Computed values

1. InCuFe2S4 (I-42m, tetragonal): PBEsol formation energy from the elements -0.38 eV per atom
2. Fe7InN2 (Fm-3m, cubic): MS-PBEl (remark: doubtful: it includes the strain energy of another functional's geometry) formation energy from the elements 0.07 eV per atom